Calculated properties

formula & symmetry & system & theory & remark & result \\
\hline
Al & Fm-3m & Cu-Ti pair (Cu on Al's site and Ti on Al's site), 108-site supercell, 4.03 Å apart, on lattice sites 3.99 Å apart, sharing 4 host neighbours & RPBE on rescaled r²SCAN geometries & the same calculation in r2SCAN missed its lab check on indium's pairs in Cu and Ag; takes r2SCAN's k-mesh correction, which is too large for this functional; may not be converged with the k-mesh & binding energy (positive for attraction) 0.044 eV \\
one Ga atom on free-standing monolayer h-BN with a six-atom hole (one ring) whose 6 rim atoms each carry one H & - & - & r²SCAN+rVV10 & this method missed its lab check & binding energy at the most stable site, relative to the free atom (positive = bound) 0.62 eV; transition-state energy for penetration relative to the free atom 0.41 eV; energy relative to bulk Ga at its deepest site 2.41 eV; energy relative to bulk Ga at the transition state for passing through 3.44 eV; energy change from an adatom on the pristine sheet to the most stable site -0.29 eV; energy difference between the penetration transition state and an adatom on the pristine sheet, positive if the transition state is higher 0.73 eV \\
one Mn atom on a substrate-free 1T-ZrS$_{2}$ single layer with an isolated S vacancy in the upper atomic plane of S & - & - & RPBE on r²SCAN+rVV10 geometries & the same calculation in r2SCAN+rVV10 missed its lab check; a site away from the opening is lower & binding energy at the most stable site, relative to the free atom (positive = bound) 2.69 eV; energy change from an adatom on the pristine sheet to the most stable site -0.21 eV \\
Cu & Fm-3m & W-C pair (W on Cu's site and interstitial C), 108-site supercell, 1.90 Å apart, sharing 4 host neighbours, C beside 5 Cu & RPBE on rescaled r²SCAN geometries & not checked against measurements & binding energy (positive for attraction) 1.300 eV \\
single W atom on freestanding 1H-WS$_{2}$ monolayer with an S divacancy formed by removing the top and bottom S atoms of one column & - & - & HSE06+rVV10 on r²SCAN+rVV10 geometries & the same calculation in r2SCAN+rVV10 missed its lab check & binding energy at the most stable site, relative to the free atom (positive = bound) 4.74 eV; transition-state energy for penetration relative to the free atom -1.54 eV; energy change from an adatom on the pristine sheet to the most stable site -3.38 eV; energy difference between the penetration transition state and an adatom on the pristine sheet, positive if the transition state is higher -0.19 eV \\
molybdenum & Im$\bar{3}$m & interstitial-interstitial N–O complex, 2.59 Å pair in a 108-site cell, first shells of 6 Mo for N and 4 Mo for O, 1 host atom common to both & r²SCAN & not checked against measurements; the interaction reaches far, so further shells and periodic images may matter & binding energy (positive for attraction) 0.099 eV \\
single V atom on freestanding 1H-WS$_{2}$ monolayer with an S divacancy formed by removing the top and bottom S atoms of one column & - & - & RPBE on r²SCAN+rVV10 geometries & the same calculation in r2SCAN+rVV10 missed its lab check & binding energy at the most stable site, relative to the free atom (positive = bound) 3.04 eV; transition-state energy for penetration relative to the free atom 0.29 eV; energy change from an adatom on the pristine sheet to the most stable site -1.49 eV; energy difference between the penetration transition state and an adatom on the pristine sheet, positive if the transition state is higher 1.83 eV \\
single Pb atom on freestanding pristine monolayer GaS & - & - & RPBE on r²SCAN+rVV10 geometries & the same calculation in r2SCAN+rVV10 missed its lab check & binding energy at the most stable site, relative to the free atom (positive = bound) 0.32 eV; transition-state energy for penetration relative to the free atom 2.82 eV \\
lone Co atom on a substrate-free pristine 1T-PtS$_{2}$ single layer & - & - & HSE06+rVV10 on r²SCAN+rVV10 geometries & the same calculation in r2SCAN+rVV10 missed its lab check & binding energy at the most stable site, relative to the free atom (positive = bound) 2.48 eV; transition-state energy for penetration relative to the free atom 0.11 eV \\
Al adatom on freestanding pristine 1H-MoS$_{2}$ monolayer, biaxially stretched by 4% & - & - & r²SCAN+rVV10 & this method missed its lab check & binding energy at the most stable site, relative to the free atom (positive = bound) 2.19 eV; transition-state energy for penetration relative to the free atom -0.17 eV; energy relative to bulk Al at its deepest site 1.55 eV; energy relative to bulk Al at the transition state for passing through 3.56 eV \\
one Sb atom on free-standing monolayer 1H-MoS2 with a vacancy of one Mo and three of its S neighbours (cut from the upper face) & - & - & r²SCAN+rVV10 & this method missed its lab check & binding energy at the most stable site, relative to the free atom (positive = bound) 2.59 eV; transition-state energy for penetration relative to the free atom -1.46 eV; energy relative to bulk Sb at its deepest site 0.20 eV; energy relative to bulk Sb at the transition state for passing through 1.33 eV; energy change from an adatom on the pristine sheet to the most stable site -2.31 eV; energy difference between the penetration transition state and an adatom on the pristine sheet, positive if the transition state is higher -1.18 eV \\
individual Ag atom on a free-standing 1H-MoSe$_{2}$ monolayer in which O occupies one Se site of the upper Se plane & - & - & HSE06+rVV10 on r²SCAN+rVV10 geometries & the same calculation in r2SCAN+rVV10 missed its lab check & binding energy at the most stable site, relative to the free atom (positive = bound) 0.80 eV; transition-state energy for penetration relative to the free atom 2.77 eV; energy change from an adatom on the pristine sheet to the most stable site -0.07 eV; energy difference between the penetration transition state and an adatom on the pristine sheet, positive if the transition state is higher 3.50 eV \\
isolated Ca adatom on free-standing graphene containing a Stone-Wales defect & - & - & r²SCAN+rVV10 & this method missed its lab check & binding energy at the most stable site, relative to the free atom (positive = bound) 2.33 eV; transition-state energy for penetration relative to the free atom 5.74 eV; energy relative to bulk Ca at its deepest site -0.10 eV; energy relative to bulk Ca at the transition state for passing through 7.98 eV; energy change from an adatom on the pristine sheet to the most stable site -1.14 eV; energy difference between the penetration transition state and an adatom on the pristine sheet, positive if the transition state is higher 6.93 eV \\
single Y atom on a freestanding h-BN sheet, one layer thick, with one N atom removed & - & - & r²SCAN+rVV10 & this method missed its lab check & binding energy at the most stable site, relative to the free atom (positive = bound) 2.41 eV; energy relative to bulk Y at its deepest site 1.92 eV; energy change from an adatom on the pristine sheet to the most stable site -1.80 eV \\
one Bi atom on free-standing graphene with a single C vacancy & - & - & rev-vdW-DF2 on r²SCAN+rVV10 geometries & the same calculation in r2SCAN+rVV10 missed its lab check & binding energy at the most stable site, relative to the free atom (positive = bound) 4.31 eV; transition-state energy for penetration relative to the free atom 2.85 eV; energy change from an adatom on the pristine sheet to the most stable site -4.13 eV; energy difference between the penetration transition state and an adatom on the pristine sheet, positive if the transition state is higher 3.03 eV \\
lone V atom on a substrate-free pristine 1T-SnS$_{2}$ single layer & - & - & rev-vdW-DF2 on r²SCAN+rVV10 geometries & the same calculation in r2SCAN+rVV10 missed its lab check & binding energy at the most stable site, relative to the free atom (positive = bound) 6.92 eV; transition-state energy for penetration relative to the free atom -3.14 eV \\